Task: estimate the r2SCAN meta-GGA result for the (302) surface of LaBi2Cu3O3S3 (space group Pmmn).
Answer: γ_surf 0.62 J m⁻²

Task: estimate the r2SCAN meta-GGA result for Ca2Sc2O5 (space group Cmcm, #63).
Answer: depth of the hole polaron level 1.79 eV

Task: estimate the r2SCAN+U result for NaAg3Ru2(SO4)6 (space group P-1, #2).
Answer: K0 45 GPa

Q: What does r2SCAN meta-GGA give for Mn2Au3 (space group P4132)?
A: The elastic shear modulus is 39 GPa and the modulus of elasticity is 104 GPa.

Task: estimate the G0W0 with spin-orbit coupling result for Bi2Ge3O9 (space group P63/m, #176).
Answer: computed bandgap 5.32 eV

Task: estimate the r2SCAN meta-GGA result for Hf4Ta4GeSi8As3SeS3 (space group P4mm, #99).
Answer: elastic shear modulus 94 GPa and modulus of elasticity 232 GPa

Task: estimate the r2SCAN+rVV10 result for P20S3 (space group Pc, #7).
Answer: density ρ 2.46 g/cc, formation energy ΔEcp relative to the most competing phases 36 meV/atom and cohesive energy of the solid 3.50 eV per atom

Q: What does DD-RSH-CAM with spin-orbit coupling give for Mg2Sn3O8 (space group R-3m, #166)?
A: The computed Eg^dir − Eg (DD-RSH-CAM) is 0.00 eV.

Task: estimate the r2SCAN meta-GGA result for Ra2HfTiO6 (space group Fm-3m, #225).
Answer: K0 171 GPa

Q: What does r2SCAN meta-GGA give for Rb2Zn3O4 (space group C2/c, #15)?
A: The atomic volume is 15.4 A^3/atom.

Task: estimate the r2SCAN meta-GGA result for the (010) surface of Li5Ag4AuSc6In4O20 (space group C2/m).
Answer: γ_surf 1.30 J m⁻²

Q: What does r2SCAN+U give for Cr2TiO5 (space group P-1)?
A: The highest magnetic moment on any atom is 2.42 Bohr magnetons, the saturation magnetization is 0.00 T and the lowest energy among non-FM spin configurations, referenced to FM is -14 meV per magnetic atom.

Q: What does r2SCAN meta-GGA give for a (01-12)-oriented surface of Mn2CoAs3 (space group P-3m1, #164)?
A: The E_vac − EF is 4.80 eV.

Task: estimate the HSE06 hybrid DFT result for Sr3V2O7(O2) (space group Cm, #8).
Answer: computed Eg (direct) 4.29 eV and computed band gap in the presence of spin-orbit coupling 4.29 eV

Q: What does r2SCAN meta-GGA give for Li6MgTe4 (space group Cmcm, #63)?
A: The elastic shear modulus is 17 GPa and the modulus of elasticity is 41 GPa.

Task: estimate the r2SCAN meta-GGA result for a (310)-oriented surface of CaReO4 (space group I41/amd, #141).
Answer: γ_surf 0.32 J m⁻²

Task: estimate the r2SCAN meta-GGA result for the (100) surface of Sr7Ta2O12 (space group P2/c).
Answer: r²SCAN adsorption energy E_ads of molecularly adsorbed CH4 -0.24 eV

Q: What does r2SCAN+rVV10 give for hexagonal Nd(OH)3?
A: The formation energy from the elements is -2.11 eV per atom.
When it is measured, the formation enthalpy is -1413 kJ/mol (hexagonal, 298 K).

Q: What does r2SCAN+rVV10 give for the (100) surface of Cu3TaTe4 (space group P-43m) (remark: may be polar)?
A: The γ_surf is 0.68 J m⁻².

Task: estimate the r2SCAN meta-GGA result for ThFeB4 (space group Pbam).
Answer: highest magnetic moment on any atom 2.18 Bohr magnetons, saturation magnetization 0.36 T, absolute DOS spin polarization at EF 57 % and lowest energy among non-FM spin configurations, referenced to FM 24 meV per magnetic atom

Q: What does r2SCAN meta-GGA give for BaLa6Al2ThN6 (space group Amm2, #38) (remark: the magnetic order is undecided)?
A: The net magnetic moment μ is 0.06 μ_B/atom.

Task: estimate the r2SCAN meta-GGA result for a (210)-oriented surface of SrRh (space group Pm-3m, #221) (remark: perhaps lowered by a distortion).
Answer: γ_surf 0.54 J m⁻²

Q: What does HSE06 hybrid DFT give for SrGd11Cu3ZrO24 (space group P1, #1)?
A: The density ρ is 7.54 g/cc.

Q: What does HSE06 hybrid DFT give for CaLaScHfO6 (space group P21, #4)?
A: The computed Eg (direct) is 6.10 eV.

Q: What does r2SCAN+U give for the (100) surface of MnV2O7 (space group Pa-3) (on: cation)?
A: The energy of adsorption of H2O at a metal or metalloid ion site is -1.14 eV, the energy of adsorption of NH3 at a metal or metalloid ion site is -1.72 eV and the H2O adsorption energy minus NH3 adsorption energy on a metal/metalloid cation is 0.59 eV.

Task: estimate the r2SCAN+rVV10 result for Ge2TaNb3Te8 (space group P1).
Answer: elastic shear modulus 26 GPa and modulus of elasticity 64 GPa

Task: estimate the r2SCAN+rVV10 result for SrPmCdF7 (space group P-1, #2).
Answer: density ρ 5.86 g/cc and formation energy ΔEcp relative to the most competing phases 16 meV/atom

Task: estimate the HSE06 hybrid DFT result for Sr4HfTi2O10 (space group Cmce, #64).
Answer: atomic volume 13.1 A^3/atom

Task: estimate the a learned potential, harmonic, on a structure that the potential relaxed and DFT didn't result for Sr6Mg2Cd12SnAs14 (space group P-3, #147) (element: Sn).
Answer: frequency of the softest zone-centre optic mode with a machine-learning interatomic potential (negative when imaginary) 46 cm^-1, highest zone-centre mode wavenumber from an ML force field neglecting LO/TO splitting 262 cm^-1, lowest cell-doubling zone-boundary phonon frequency (MLIP, imaginary modes shown as negative) 29 cm^-1, largest imaginary phonon frequency from a machine-learning potential (given as negative, 0 if none) 0 cm^-1, highest phonon wavenumber calculated with a machine-learning force field 266 cm^-1 and mean phonon frequency ⟨ω⟩ (MLIP) 128 cm^-1

Q: What does r2SCAN meta-GGA give for ZnAlMoO4 (space group P-4m2)?
A: The computed Eg (direct) is 2.10 eV.

Q: What does r2SCAN meta-GGA give for SrPd2As2 (space group P4/nmm, #129)?
A: The atomic volume is 20.0 A^3/atom.

Task: estimate the r2SCAN meta-GGA result for LiIrO3 (space group C2/m, #12).
Answer: computed bandgap 0.50 eV